DFT results

## Mg-Sn compound MgSn<sub>3</sub> [I4/mmm], Ga at the Sn position (Ga<sub>Sn</sub>) (site 2 of 2), 1 in 24
HSE06 results
density of states within about 0.4 eV of the Fermi level: 0.438 states/eV per atom

## niobium molybdenum nitride (NbMoN<sub>2</sub>) [P-31m]
vdW-DF-cx results
density of states within about 0.4 eV of the Fermi level: 0.430 states/eV per atom

## Zr-Nb-Zn compound Zr<sub>4</sub>NbZn<sub>5</sub> [P4/mmm], neutral Zn-site vacancy (V<sub>Zn</sub>) (site 1 of 3), 40-atom cell
r2SCAN+SOC results
density of states within about 0.4 eV of the Fermi level: 0.645 states/eV per atom

## strontium tantalum oxide (Sr<sub>3</sub>Ta<sub>4</sub>O<sub>12</sub>) [Im-3], neutral O-site vacancy (V<sub>O</sub>), 38-atom cell
r²SCAN results
density of states within about 0.4 eV of the Fermi level: 0.195 states/eV per atom

## Sc<sub>2</sub>Ge<sub>2</sub>Te<sub>5</sub> [R3m]
LDA results
density of states within about 0.4 eV of the Fermi level: 0.218 states/eV per atom

## Ba-Pt-Ga compound Ba<sub>2</sub>Pt<sub>5</sub>Ga<sub>4</sub> [Fmmm], neutral Pt-site vacancy (V<sub>Pt</sub>) (site 2 of 3), 33-atom cell
r²SCAN results
density of states within about 0.4 eV of the Fermi level: 0.395 states/eV per atom

## iron indium gallium oxide (FeInGaO<sub>4</sub>) [Imma], neutral antisite Ga on the Fe sublattice (Ga<sub>Fe</sub>), 28-atom cell
GGA-PBEsol results
density of states within about 0.4 eV of the Fermi level: 0.330 states/eV per atom
spin polarisation near the Fermi level: -88.59 %
net spin moment of the cell: 11.68 μB
largest spin moment on one atom: 3.433 μB

## hafnium zirconium zinc phosphide (HfZr<sub>2</sub>ZnP) [Cmc2<sub>1</sub>]
BLYP results
density of states within about 0.4 eV of the Fermi level: 0.734 states/eV per atom

## Mn-Ru-In-Sn compound MnRu<sub>3</sub>In<sub>4</sub>Sn<sub>4</sub> [P4]
r²SCAN results
density of states within about 0.4 eV of the Fermi level: 0.608 states/eV per atom
spin polarisation near the Fermi level: -3.12 %
largest spin moment on one atom: 3.523 μB

## silver copper oxide (AgCuO<sub>2</sub>) [P6<sub>3</sub>/mmc]
WC results
remark: doubtful: the run may have ended in a false, metastable or unconverged electronic or spin state
density of states within about 0.4 eV of the Fermi level: 0.834 states/eV per atom
spin polarisation near the Fermi level: 2.28 %
largest spin moment on one atom: 0.138 μB

## Mg2In9Ga [P4/mmm]
GGA-PBEsol results
density of states within about 0.4 eV of the Fermi level: 0.416 states/eV per atom

## Nb2AlC MAX phase [P63/mmc], Pb substituting for Nb, 1 in 16
optB88-vdW results
density of states within about 0.4 eV of the Fermi level: 0.410 states/eV per atom